compound & symmetry & case & measured & method & remark & electron work function [eV] \\
\hline
InSb5Se4Te5 & - & neutral antisite In on the Te sublattice (site 3 of 5) in a sheet, simulation box of 30 atoms & - & optB88-vdW & doubtful & 4.31 \\
Sc3RuPt2 & P-3m1 & (10-10) surface plane, 11.8 Å thick & - & GAM & - & 3.38 \\
PdAu2Cu2Zn2 & - & thin (001)-oriented layer, ~12 Å thick, indexed on the ordered crystal's axes, outermost Au replaced by In & - & GGA-PBEsol & - & 4.32 \\
MgRuO4 & P21/c & (001) surface plane, 10.0 Å thick & - & MS0 & - & 5.57 \\
In3Te & Pnma & (001) surface plane, 9.7 Å thick & - & HSE06 hybrid DFT & - & 3.88 \\
Ba2TaAs3 & Cmcm & (100) surface, 19.2 Å film & - & HISS & - & 2.01 \\
Zr4NiCu & I422 & (100) surface, 13.1 Å film & - & MGGAC & - & 3.17 \\
Fe & P6/mmm & (11-20) surface, 7.6 Å film & Fe (bcc, Im-3m): work function = 4.6 eV & r2SCAN meta-GGA & doubtful & 4.88 \\